* CsKPbF6 (P3m1), -1% biaxial strain in the (0001) plane: r²SCAN static εr 13.6
* MgTlSbCl6 (P312): r²SCAN lowest zone-center optical phonon frequency (negative if imaginary) 17.48 cm⁻¹
* Co2Si (Fm-3m): TM mean density of states in a window of roughly ±0.2 eV centred on EF 1.390 states/eV per atom, average Fermi velocity 3.083 10⁵ m/s, spin polarization ratio near the Fermi energy -28.12 %, maximum site-projected spin moment 0.170 Bohr magnetons
* AlRu2B2 (P4/mbm): MACE-MPA-0 (machine-learned potential) (remark: doubtful: it relaxed to a cell whose proportions differ from the given one's by over 8%; without LO-TO splitting) top zone-centre optical mode 643 cm⁻¹
* HfPd2P2 (P-3m1): PBEsol volume 16.0 A^3/atom
* ZrVSn (P4/nmm): PBEsol (remark: without LO-TO splitting) top zone-centre optical mode 298 cm⁻¹
* Cs2BaMgI2Br4 (I4/mmm): PBEsol+D3 computed Eg (direct) 3.735 eV
* ordered K0.5Li0.5BeSb (P-3m1): PET-MAD-S 1.6 (machine-learned potential) (remark: without LO-TO splitting) top zone-centre optical mode 451 cm⁻¹
* Sc4Au6LiCu (I4mm): SevenNet-0 (machine-learned potential) volume 18.2 A^3/atom
* Ru2PtCuAl4 (C222): PBEsol volume 13.6 A^3/atom
* Ni5AuSn6 (R-3), at 12 GPa: PBEsol mean density of states in a window of roughly ±0.4 eV centred on EF 0.427 states/eV per atom
* K2NaBi (F-43m): WC volume 34.5 A^3/atom